DFT results

Within DFT (r2SCAN), the Hf_Ca defect (site 2 of 3) in Sr₃Ca₅ (space group Cmmm) (1 in 20) is found to have a density of states within about 0.4 eV of the Fermi level of 1.221 states/eV per atom.